DFT-PBEsol predicts that Cu3PSb (Pmm2) (remark: doubtful) has a DOS near E$_{F}$ (about ±0.2 eV) of 0.344 states/eV per atom.
DFT-PBE gives ordered Ta$_{0.5}$Nb$_{1.5}$AsN (Cm, No. 8) a DOS near E$_{F}$ (about ±0.2 eV) of 0.213 states/eV per atom.
WC predicts that Zr$_{3}$NbC$_{4}$ (R$\bar{3}$m, No. 166) (-2% (0001) biaxial strain) has a DOS near E$_{F}$ (about ±0.2 eV) of 0.271 states/eV per atom.
DFT-PBEsol predicts that RbW$_{2}$O$_{6}$ (Fm$\bar{3}$m, No. 225) has a DOS near E$_{F}$ (about ±0.2 eV) of 0.149 states/eV per atom.
WC gives TaFe$_{3}$ (Fm$\bar{3}$m, No. 225) a DOS near E$_{F}$ (about ±0.2 eV) of 0.506 states/eV per atom, an average band velocity magnitude at E$_{F}$ of 3.315 10⁵ m/s, a near-E$_{F}$ spin polarization of 10.13 %, a shear modulus (VRH average) of 86.68 GPa, a polycrystalline Young's modulus (Hill) of 231.3 GPa and an elastic constant C$_{11}$ of 311.8 GPa.
LDA (VWN) predicts that Co3Pt2 (C2/m) (on the lattice of Co3Ni2) has a DOS near E$_{F}$ (about ±0.2 eV) of 1.403 states/eV per atom, a near-E$_{F}$ spin polarization of 9.27 % and a max. atomic spin moment m$_{s}$ of 1.166 μB.
DFT-PBEsol gives HCoSe₂ (Cmcm) (at 10 GPa) a DOS near E$_{F}$ (about ±0.2 eV) of 0.425 states/eV per atom.
DFT-PBEsol gives VZn$_{3}$ (Pm$\bar{3}$m, No. 221) a DOS near E$_{F}$ (about ±0.2 eV) of 0.500 states/eV per atom and an average band velocity magnitude at E$_{F}$ of 3.601 10⁵ m/s.
DFT-PBE predicts that ordered AlP$_{0.5}$Sb$_{0.5}$ (P4/mmm, No. 123) has a DOS near E$_{F}$ (about ±0.2 eV) of 0.528 states/eV per atom.
LAK predicts that Au$_{2}$In (P6$_{3}$/mmc, No. 194) has a DOS near E$_{F}$ (about ±0.2 eV) of 0.282 states/eV per atom.
rSCAN predicts that MnVC$_{2}$ (P$\bar{6}$m2, No. 187) has a DOS near E$_{F}$ (about ±0.2 eV) of 0.271 states/eV per atom.
DFT-PBE gives ordered VSi$_{0.5}$Ge$_{1.5}$ (Amm2, No. 38) a DOS near E$_{F}$ (about ±0.2 eV) of 0.450 states/eV per atom.
revTPSS predicts that ordered Sn$_{0.4}$Ge$_{0.3}$Si$_{0.3}$ (R3m, No. 160) has a DOS near E$_{F}$ (about ±0.2 eV) of 0.121 states/eV per atom.
r2SCAN+rVV10 predicts that NbSn$_{2}$Se$_{6}$ (C2/m, No. 12) has a DOS near E$_{F}$ (about ±0.2 eV) of 0.232 states/eV per atom.
DFT-PBE gives VMnNiSi (F$\bar{4}$3m, No. 216) (P = 16 GPa) a DOS near E$_{F}$ (about ±0.2 eV) of 0.954 states/eV per atom, an average band velocity magnitude at E$_{F}$ of 1.766 10⁵ m/s, a near-E$_{F}$ spin polarization of 13.49 % and a max. atomic spin moment m$_{s}$ of 0.550 μB.
DFT (r2SCAN) gives B32 LiAl ((111) in-plane biaxial strain of +2%, no out-of-plane cell relaxation) a DOS near E$_{F}$ (about ±0.2 eV) of 0.138 states/eV per atom, a strain energy per atom of 5.112 meV/atom and an average in-plane normal stress (+ tensile, − compressive) of 2.480 GPa.
DFT (LDA) gives ZrMoC$_{2}$ (R$\bar{3}$m, No. 166) (-3.6% axial strain along [0001] at fixed cross-section) a DOS near E$_{F}$ (about ±0.2 eV) of 0.332 states/eV per atom, an average band velocity magnitude at E$_{F}$ of 5.067 10⁵ m/s, a strain energy per atom of 26.29 meV/atom and a stress along the uniaxial loading direction (positive for tension) of -21.49 GPa.
DFT (LDA) gives Mn6In2CN (P4/mmm) a DOS near E$_{F}$ (about ±0.2 eV) of 0.869 states/eV per atom, a near-E$_{F}$ spin polarization of -30.25 % and a max. atomic spin moment m$_{s}$ of 1.260 μB.
DFT-PBEsol gives Au$_{4}$InBi (P$\bar{6}$m2, No. 187) (P = 8 GPa) a DOS near E$_{F}$ (about ±0.2 eV) of 0.342 states/eV per atom.
DFT-PBE predicts that β′-AgZn (Pm$\bar{3}$m, No. 221) (-2.25% (001) biaxial strain) has a DOS near E$_{F}$ (about ±0.2 eV) of 0.244 states/eV per atom, an average band velocity magnitude at E$_{F}$ of 14.65 10⁵ m/s and an average in-plane normal stress (+ tensile, − compressive) of -0.838 GPa.
DFT-PBEsol predicts that AlCu (P4/mmm, No. 123) ((001) in-plane biaxial strain of +2.25%, no out-of-plane cell relaxation) has a DOS near E$_{F}$ (about ±0.2 eV) of 0.325 states/eV per atom, an average band velocity magnitude at E$_{F}$ of 9.318 10⁵ m/s and an average in-plane normal stress (+ tensile, − compressive) of 5.618 GPa.
PBE+U gives Sc$_{2}$Mn$_{2}$N$_{3}$Cl$_{3}$ (P$\bar{6}$m2, No. 187) a DOS near E$_{F}$ (about ±0.2 eV) of 0.159 states/eV per atom, a near-E$_{F}$ spin polarization of 24.01 % and a max. atomic spin moment m$_{s}$ of 4.325 μB.
DFT-PBEsol gives MoNbCN (Pm, No. 6) (lattice parameters set to TaNbCN values) a DOS near E$_{F}$ (about ±0.2 eV) of 0.459 states/eV per atom.
optB88-vdW gives Nb$_{3}$VCN$_{3}$ (Pmm2, No. 25) a DOS near E$_{F}$ (about ±0.2 eV) of 0.540 states/eV per atom.
DFT (r2SCAN) gives InAgB$_{2}$C$_{2}$ (P$\bar{3}$m1, No. 164) a DOS near E$_{F}$ (about ±0.2 eV) of 0.176 states/eV per atom.
r2SCAN+D3(BJ)-ATM gives Sn4SiGe5 (Imm2) a DOS near E$_{F}$ (about ±0.2 eV) of 0.050 states/eV per atom.
DFT-PBE gives Pt$_{3}$S$_{2}$Se$_{4}$ (Cm, No. 8) (+2% uniaxial strain parallel to [001]) a DOS near E$_{F}$ (about ±0.2 eV) of 0.171 states/eV per atom.
DFT-PBE gives HfTaSi (Amm2, No. 38) a DOS near E$_{F}$ (about ±0.2 eV) of 0.709 states/eV per atom.
DFT-PBEsol predicts that InVCSn (P3m1, No. 156) (P = 0.5 GPa) has a DOS near E$_{F}$ (about ±0.2 eV) of 0.658 states/eV per atom, a near-E$_{F}$ spin polarization of 33.66 % and a max. atomic spin moment m$_{s}$ of 0.442 μB.
DFT-PBE predicts that ZrTiInN (P$\bar{6}$m2, No. 187) (-2.25% (0001) biaxial strain) has a DOS near E$_{F}$ (about ±0.2 eV) of 0.453 states/eV per atom, a strain energy per atom of 13.34 meV/atom and an average in-plane normal stress (+ tensile, − compressive) of -6.374 GPa.
DFT-PBE predicts that TiCu (P$\bar{6}$m2, No. 187) has a DOS near E$_{F}$ (about ±0.2 eV) of 1.069 states/eV per atom and an average band velocity magnitude at E$_{F}$ of 2.931 10⁵ m/s.
optB88-vdW predicts that FeNiB (Fmmm, No. 69) ((010) in-plane biaxial strain of -3%, no out-of-plane cell relaxation) has a DOS near E$_{F}$ (about ±0.2 eV) of 0.891 states/eV per atom, a near-E$_{F}$ spin polarization of -9.55 % and a max. atomic spin moment m$_{s}$ of 1.447 μB.